Calculated properties

compound, space group, system, method, result
HfSSe, P3m1, "neutral antisite Se on the S sublattice, 27-atom supercell", PBE0@PBE, theoretical width of the largest electronic gap close to E_F 1.924 eV; theoretical occupied-unoccupied gap 1.924 eV
MgCd3HgTe5, Imm2, "(100) surface plane, d_slab = 9.4 Å", MACE-MPA-0 (machine-learned potential), E_surf 0.17 J m-2